DFT results

second Si–N cleavage intermediate of Si(NH2)2(OH)-NHSiH3 (SiN_x cluster model) in water with OH⁻ as the attacking species, 6 further explicit waters, etchant at 1 mol/L, associative path; at this point: adduct by ωB97M-V/SMD//B3LYP-D4 => Wiberg bond order (WBO) of the silicon–nitrogen bond to the leaving group 0.70, IAO charge on the central Si atom 1.75 e, IAO partial charge of the leaving nitrogen atom -1.17 e
monoclinic HfO2, P-on-O substitution, 3-fold O site, q = -1, relaxed with P off-center, no phonon–carrier scattering, defect density 1e20 cm⁻³ by PBEsol (partly with r2SCAN force constants) + T-matrix and Boltzmann transport (remark: the same calculation in r2SCAN missed its lab check on dopants that give free carriers; the defect's scattering is probably a little low; the host's anharmonic force constants fit less well than usual) => mean phonon-defect scattering rate τ⁻¹ at a frequency of 1.5 THz 6.5 ns⁻¹, mean phonon-defect scattering rate τ⁻¹ at a frequency of 2 THz 40 ns⁻¹, mean phonon-defect scattering rate τ⁻¹ at a frequency of 3 THz 76 ns⁻¹, mean phonon-defect scattering rate τ⁻¹ at a frequency of 4 THz 76 ns⁻¹, mean phonon-defect scattering rate τ⁻¹ at a frequency of 6 THz 120 ns⁻¹, mean phonon-defect scattering rate τ⁻¹ at a frequency of 8 THz 140 ns⁻¹
amorphous In-Zn oxide (In:Zn = 1:5), Zn atom (bonded to 4 O; 3.70 Å from the defect) at an O vacancy holding two H (charge 0; as two H on metals; the missing O was bonded to 4 Zn; nearest metals Zn at 1.7 Å, Zn at 2.0 Å, Zn at 2.1 Å, Zn at 2.6 Å and In at 3.1 Å) by LAK on r2SCAN geometries (remark: such values missed their lab check; a learned potential made the glass) => ⁶⁷Zn quadrupolar coupling constant C_Q 16.4 MHz
atomic Al adsorbed on Al-terminated RuAl(100) precovered with 14.9 Al per nm², A = 1.07 nm² by rev-vdW-DF2 (remark: the layer is metastable) => sum of net atomic Bader charges over the adsorbate 0.08 e, ΔΦ (after minus before adsorption) 0.02 eV, ω_max of the adsorbate (harmonic) 209 cm⁻¹
OH-terminated α-cristobalite SiO2(101) with 4.9 single Si-OH groups per nm², band of the Si-O stretch of OH bonded to Si (mixed with the bend of OH bonded to Si; the lower in wavenumber of 2 such; one mode per cell) at the reacting site before the step O-HfCl2(OH)* + H2O → O-HfCl(OH)2* + HCl (earlier: HfCl4 binds at O-H and loses Cl as HCl, then H2O replaces the grafted group's Cl with OH, releasing HCl), simulation cell of 1.6 nm² by rev-vdW-DF2 (remark: such values missed their lab check in r2SCAN+rVV10) => band position (harmonic approximation) 904 cm⁻¹
hexagonal BN in P63/mmc, layered hexagonal phase, uniaxial tensile stress along [10-10], transverse stresses relaxed by rev-vdW-DF2 => true tensile stress at 1% strain 8.20 GPa, true tensile stress at 2.5% strain 19.9 GPa, true tensile stress at 5% strain 38.0 GPa, true tensile stress at 7.5% strain 53.8 GPa, true tensile stress at 10% strain 67.3 GPa, true tensile stress at 12.5% strain 77.4 GPa
oxygen vacancy near the Si4O5N2/Si(001) interface, 0.8 Å into the amorphous Si4O5N2 from interface 1, total charge 0, reaction: among the atoms of Si-Si + HF, a step that breaks F-H and forms Si-F and Si-H by RPBE (remark: one path at one site in one model; an end point may not be fully relaxed; may include a change elsewhere in the stack; the path dips below its end; the products have a lower arrangement; not checked against measurements) => ΔE = E_final − E_initial -2.78 eV
antipolar orthorhombic (Pbca) HfO2 with Nd on 6.25% of the cation sites and compensating vacancies on 1.56% of the O sites, clamped to the polar phase's (001) plane at -2% biaxial strain, in its own lowest orientation, one quasi-random Hf30Nd2O63 cell by r2SCAN+rVV10 => effective number of nearest neighbors of Nd 6.4, d_mean(Nd), bond length 2.341 Å, effective number of nearest neighbors of Hf 6.7, d_mean(Hf), bond length 2.132 Å, effective number of nearest neighbors of O 3.4, d_mean(O), bond length 2.135 Å
production of NiPr2⁻ plus TaCl4 by dissociative attachment of a free electron to vapor-phase TaCl4(NiPr2) by B2GP-PLYP-D3(BJ)//ωB97X-D3(BJ) (remark: not checked against measurements) => thermodynamic threshold energy at 0 K 2.84 eV
wurtzite GaN, Al-on-Ga substitution neighboring a F-on-N substitution, charge +1, spin 1/2, about Cs symmetry, nucleus: F with 1 Al at 1.81 Å, part of the defect, 2.66 Å from the atom with the most spin by DD-PBE0 on HSE06 geometries (remark: this charge is never the stable one) => a_iso(¹⁹F) 1494 MHz, ¹⁹F dipolar hyperfine coupling T (A∥ = A_iso + 2T) 91.3 MHz, integrated spin magnetization in the atom's Voronoi volume 0.132 electrons
a-TeO2, reaction Te-O + HF → Te-F + H-O of one molecule with one Te-O bond, averaged over 3 representative bonds by rev-vdW-DF2 on r2SCAN+rVV10 geometries (remark: the same calculation in r2SCAN+rVV10 missed its lab check on reaction energies; a learned potential made the glass; many such bonds gave no path; at some sites the attacked bond doesn't fully break) => net reaction energy E_rxn (reference: molecule in vacuum and empty glass matrix, negative values favorable) 0.04 eV
reaction Cu(P(CH3)3)(Cp)* → Cu(P(CH3)3)* + (Cp)* on Al-terminated θ-CuAl2(001) precovered with 15.9 Al per nm², A = 1.83 nm² by rev-vdW-DF2 (remark: this method missed its lab check on clean surfaces' barriers; an adsorbed state may be short-lived; the saddle has no imaginary mode on a rigid slab; the saddle is mainly another motion than the bond's breaking) => forward activation barrier from the adsorbed reactant 0.20 eV
cubic Cu in Fm-3m, K solute by PBEsol on r2SCAN geometries (remark: the same calculation in r2SCAN missed its lab check on differences between solutes) => Q_vac (equilibrium, from the most stable site) 1.36 eV
uncovered (10-10) surface of hexagonal wurtzite-type ZnO, ordered monolayer of the phosphonic acid C12H11O3P (R-PO(OH)2 → RPO3H* + H*, R = biphenyl-4-yl, H* on a surface anion) by optB88-vdW on rev-vdW-DF2 geometries (remark: this kind of calculation missed its lab check; at one density or more, protons moved, so the layer isn't quite the equation's product) => molecular areal density of lowest energy per molecule (candidates 2.39, 2.98 and 3.98) 2.98 molecules/nm²
antiparallel bilayer of GaSe-type AlS midway between AbbA BaaB and AbbA CbbC stacking, bottom-up stacking notation, uppercase anions by optB86b-vdW (remark: not checked against measurements) => relative energy with respect to AbbA BaaB stacking 12.39 meV per unit cell, perpendicular distance between facing atomic planes of neighbouring layers 3.284 Å
amorphous indium zinc oxide with an atomic In:Zn ratio of 2:1, In atom (bonded to 6 O at 2.01 to 2.58 Å), melt-quench model no. 8, without defects by r2SCAN (remark: such values missed their lab check, which had only other elements; a learned potential made the glass; the sign means little, as η is near 1) => ¹¹⁵In NMR quadrupolar coupling parameter C_Q -340 MHz, quadrupole asymmetry parameter η 0.92